Simulation summary

[r²SCAN ΔSCF] zinc-blende gallium(III) phosphide, Si-for-Ga substitution adjacent to a N-for-P substitution (Si_Ga–N_P), charge -1, atom: Ga with 1 N at 1.95 Å and 3 P at 2.35 to 2.42 Å, 2.0 Å from the defect (remark: such values missed their lab check, which had only other elements; one k-point can split like atoms by about 0.3 eV): ΔBE(Ga 2p) vs. defect-free bulk = -0.22 eV, initial-state term of ΔEB(Ga 2p) (defective minus perfect crystal) = -0.36 eV, final-state contribution to the Ga 2p core-level shift relative to the perfect crystal = 0.14 eV
[HSE06 ΔSCF] Al₂O₃/cation-terminated In₀.₅Ga₀.₅As(001), Ga atom (bonded to 1 F at 1.79 Å, 1 O at 1.89 Å and 2 As at 2.45 to 2.54 Å; bonded to the added F; 0.6 Å into the In0.5Ga0.5As from the interface) at a Ga dangling bond (backed by two As and one O) with added F (charge 0; 0.1 Å into the In0.5Ga0.5As from the interface) in a stack (remark: atoms' shifts narrowly missed their lab check; one small model of the interface; the alloy is an ordered stand-in): Ga 2p CLS vs. the same atom with the defect absent = 0.30 eV
[LAK ΔSCF on r²SCAN geometries] amorphous In-Ga-Zn-O (In:Ga:Zn = 2:3:1), Ga atom (with a share of the trapped electrons; neighbours O at 1.86, 1.87 and 1.97 Å; nearest metal Ga at 2.39 Å; 2.34 Å from the defect) at interstitial H (charge -1; as a hydroxyl; nearest metals Ga at 2.3 Å, Zn at 2.5 Å, In at 2.6 Å, Ga at 3.1 Å and In at 3.1 Å) (remark: not checked against measurements; a learned potential made the glass; metals trap two of the electrons, and in HSE06 such forms are almost never as stable as charge +1; includes a lasting rearrangement of the glass; without the cell's charged background, about 0.2 eV higher per unit of positive charge): Ga 2p core-level binding energy shift relative to the Ga average in the defect-free film = -0.49 eV
[HSE06 ΔSCF] pseudomorphic Al0.25Ga0.75N on GaN(0001), Ga atom (bonded to 1 H at 1.83 Å and 4 N at 1.97 to 2.03 Å; bonded to the added H; 3.5 Å into the GaN from the interface at the Ga face (0001) of GaN) at interstitial H (charge -1; 2.9 Å into the GaN from the interface at the Ga face (0001) of GaN) in a stack (remark: atoms' shifts narrowly missed their lab check; one small model of the interface; the alloy is an ordered stand-in): Ga 2p CLS vs. the same atom with the defect absent = -0.70 eV
[LAK ΔSCF on r²SCAN geometries] amorphous Ga-Zn mixed oxide with a molar Ga-to-Zn ratio of 1:2, Ga atom (with a share of the trapped electrons; neighbours O at 1.86, 1.87 and 1.89 Å; nearest metal Ga at 2.62 Å; 1.69 Å from the defect) at an O vacancy (charge 0; the missing O was bonded to 3 Ga and 1 Zn; nearest metals Ga at 1.6 Å, Ga at 1.7 Å, Ga at 2.1 Å, Zn at 2.4 Å and Ga at 3.1 Å) (remark: not checked against measurements; a learned potential made the glass): Ga 2p core-level binding energy shift relative to the Ga average in the defect-free film = -0.27 eV
[LAK ΔSCF on r²SCAN geometries] amorphous In-Ga mixed oxide with a molar In-to-Ga ratio of 1:2, Ga atom (with a share of the trapped electrons; neighbours O at 1.90, 1.91 and 1.92 Å; nearest metal In at 2.68 Å; 2.62 Å from the defect) at an O vacancy holding one H (charge -1; as H on metal; the missing O was bonded to 3 Ga; nearest metals Ga at 2.0 Å, Ga at 2.0 Å, Ga at 2.6 Å, In at 3.2 Å and Ga at 3.3 Å) (remark: not checked against measurements; a learned potential made the glass; metals trap two of the electrons, and in HSE06 such forms are almost never as stable as charge +1; without the cell's charged background, about 0.2 eV higher per unit of positive charge): Ga 2p core-level binding energy shift relative to the Ga average in the defect-free film = -0.87 eV
[r²SCAN ΔSCF] amorphous Ga-Zn oxide (Ga:Zn = 1:1), Ga atom (neighbours O at 1.78, 1.82 and 1.85 Å; H at 1.66 Å; nearest metal Zn at 2.75 Å; 1.66 Å from the defect) at an O vacancy holding one H (charge +1; as H on metal; the missing O was bonded to 2 Ga and 1 Zn; nearest metals Ga at 1.8 Å, Ga at 1.9 Å, Zn at 2.6 Å, Zn at 2.9 Å and Ga at 3.3 Å) (remark: not checked against measurements; a learned potential made the glass; without the cell's charged background, about 0.2 eV higher per unit of positive charge): Ga 2p core-level binding energy shift relative to the Ga average in the defect-free film = -0.15 eV
[r²SCAN ΔSCF on HSE06 geometries] amorphous Al2O3 on amorphous InGaZnO4, Ga atom (bonded to 3 O at 1.77 to 1.86 Å and 1 N at 2.10 Å; bonded to the added N; 4.2 Å into the amorphous InGaZnO4 from the interface) at an O vacancy with added N (charge +5; 3.5 Å into the amorphous InGaZnO4 from the interface) in a stack (remark: atoms' shifts narrowly missed their lab check; one small model of the interface; includes a wider rearrangement of the stack; an unsure alignment; atoms move off their sites; the defect has rebonded away from its first site; a final state kept from drawing electrons into an empty level): Ga 2p CLS vs. the same atom with the defect absent = 1.07 eV